Computed values

Within ωB97X-D3(BJ), the transition state for the gas-phase protolysis reaction PtCl2(CO)2 + CH3OH → Pt(CH3O)Cl(CO)2 + HCl (spin multiplicity 1, reaction step 1/2) is found to have a H-Cl distance (bond that the reaction forms) of 2.01 Å and a H-Cl Mayer bond order (bond that the reaction forms) of 0.18.
Bis(ethylcyclopentadienyl)ruthenium adsorbed on a full inhibitor layer of 1-hexyne (bound by BuCCH → C6H9* + ½ H2; 6.3 per nm²) on bare Ru(0001) slab (1.57 nm² periodic slab model) was studied in optB88-vdW//r²SCAN+rVV10 (remark: not checked against measurements), where its molecular adsorption energy (negative if bound) equals -0.79 eV.
An O atom (bonded to 2 In and 1 Zn; 2.40 Å from the defect) at interstitial H (charge -1; as H on metal; nearest metals In at 2.0 Å, In at 2.0 Å, Zn at 2.8 Å, In at 2.9 Å and In at 3.8 Å) in amorphous In-Zn mixed oxide with a molar In-to-Zn ratio of 1:1 was studied in LAK on r²SCAN geometries (remark: such values missed their lab check; a learned potential made the glass; usually not the lowest form at this charge), where its quadrupole coupling C_Q of ¹⁷O equals 6.11 MHz.
Li-In co-doped wurtzite ZnO with 4.17% Li and 4.17% In on the cation sites (stress-free, one Zn44Li2In2O48 SQS, homogeneous ferroelectric reversal along the path through the layered-hexagonal nonpolar reference) was studied in LDA (remark: not checked against measurements), where its switching barrier equals 103.8 meV per formula unit, its energy of the reversed state relative to the start, with the dopants left in place equals 0.6 meV per formula unit and its spontaneous polarization (half the charge switched along c) equals 86.8 μC/cm².
Within ωB97M-V//ωB97X-D3(BJ), the gas-phase reaction HfCp2Cl2 + C6H5OH → Hf(OC6H5)Cp2Cl + HCl (second reactant: a molecular model of a phenolic hydroxyl; surface modeled: an oxidised carbon mask, or a resist) is found to have a Eckart tunneling factor at the highest transition state (100 °C) of 1, a Eckart tunneling factor at the highest transition state (200 °C) of 1, a Eckart tunneling factor at the highest transition state (300 °C) of 1 and a Eckart tunneling factor at the highest transition state (400 °C) of 1.
Within r2SCAN, the (21-32) twin grain boundary in hcp hafnium is found to have a shortest Hf-Hf distance of 2.80 Å.
Within r2SCAN, hafnium oxide (HfO2) [P21/c] (monoclinic baddeleyite phase, a < b < c, β = 100°, [101] tension, all other stress components relaxed) is found to have a true tensile stress (at 6.2% tensile strain) of 9.23 GPa and a true tensile stress (at 7.5% tensile strain) of 7.02 GPa.
Within r2SCAN, ZnO (wurtzite), Mg content 41.7% of cation sites (relaxed lattice parameters and positions (zero stress), one Zn28Mg20O48 SQS, no configurational averaging) (remark: not checked against measurements) is found to have a static permittivity perpendicular to c (at fixed strain) of 7.05 and a static permittivity along c (at fixed strain) of 8.05.